1. amorphous In-Ga oxide (In:Ga = 1:1), H atom (neighbours In at 1.80 Å (which has 4 O), Ga at 1.92 Å (4 O); nearest O at 2.51 and 2.69 Å; H at 2.05 Å) at an O vacancy holding two H (charge 0; as two H on metals; the missing O was bonded to 2 In and 2 Ga; nearest metals Ga at 2.2 Å, Ga at 2.2 Å, In at 2.3 Å, In at 2.8 Å and In at 3.4 Å): HSE06 on r2SCAN geometries (remark: such values missed their lab check, which had only other elements; a learned potential made the glass) C_Q (e²qQ/h) of ²H 0.064 MHz, electric-field-gradient (EFG) asymmetry η 0.15
2. amorphous In-Ga oxide (In:Ga = 2:1), H atom (of a hydroxyl; nearest O at 0.967 and 2.36 Å; its O has Ga at 2.18 Å (which has 6 O), In at 2.22 Å (5 O), In at 2.45 Å (6 O)) at an O vacancy holding two H (charge +2; as one H on metal and a hydroxyl; the missing O was bonded to 2 In and 1 Ga; nearest metals Ga at 1.9 Å, In at 2.2 Å, In at 2.2 Å, In at 3.4 Å and In at 3.7 Å): HSE06 on r2SCAN geometries (remark: such values missed their lab check, which had only other elements; a learned potential made the glass) C_Q (e²qQ/h) of ²H 0.304 MHz, electric-field-gradient (EFG) asymmetry η 0.01